DFT results

hybrid DFT (HSE06) gives rutile-type tungsten dioxide (-1% biaxial strain in the (100) plane) a DOS within ~0.2 eV of EF of 0.141 states/eV per atom. DFT-PBEsol gives GaB2As3 [P63mc] (+1% biaxial strain in the (0001) plane) a volume of 17 Å3/atom.